Calculated properties

1. the aqueous equilibrium [Co(C5H7O2)(H2O)4]⁺ ⇌ [Co(C5H7O2)(OH)(H2O)2] + H2O + H⁺, ligand, in any protonation state: acetylacetonate: PBE0-D3(BJ)/SMD//B3LYP-D4 with no outer waters and a literature proton hydration energy (remark: the same calculation in ωB97M-V/SMD missed its lab check; the method's mean absolute error on like measurements is 4.1 log units) acidity constant pK_a at 25 °C 11.6
2. aqueous deprotonation with ligand loss [MoO2(OH)(H2O)3]⁺ → [MoO2(OH)2(H2O)] + H2O + H⁺: LC-ωPBE-D3(BJ)/SMD//B3LYP-D4 with no outer waters and a literature proton hydration energy (remark: the same calculation in ωB97M-V/SMD missed its lab check; the method's mean absolute error on like measurements is 4.1 log units) acidity constant pK_a at 25 °C -4.6
3. [AlF3(H2O)3](aq) ⇌ [AlF3(OH)]⁻(aq) + 2 H2O + H⁺(aq): PBE0-D3(BJ)/SMD//B3LYP-D4 with no outer waters and a literature proton hydration energy (remark: the same calculation in ωB97M-V/SMD missed its lab check; the method's mean absolute error on like measurements is 4.1 log units) acidity constant pK_a at 25 °C 0.4
4. [Pb(NH3)2(H2O)2]2+ = [Pb(NH3)2(OH)(H2O)]+ + H+ (aqueous): PBE0-D3(BJ)/SMD//B3LYP-D4 with no outer waters and a literature proton hydration energy (remark: the same calculation in ωB97M-V/SMD missed its lab check; the method's mean absolute error on like measurements is 4.1 log units) acidity constant pK_a at 25 °C 9.4